formula & symmetry & functional & energy separation ΔE to the next valence band [eV] \\
\hline
orthorhombic Hg1 S4 Si1 Sr1 & Ama2, orthorhombic & r2SCAN+rVV10 & 0.07 \\
orthorhombic rubidium erbium copper selenide (RbEr$_{2}$Cu$_{3}$Se$_{5}$) & Cmcm, orthorhombic & r²SCAN & 0.05 \\
rhombohedral potassium rhodium iridium sulfide (K$_{4}$RhIr$_{3}$S$_{8}$) & R-3m, rhombohedral & r²SCAN & 0.19 \\
monoclinic strontium lead tin selenide (Sr$_{2}$PbSnSe$_{4}$) & P2/m, monoclinic & r2SCAN+rVV10 & 0.62 \\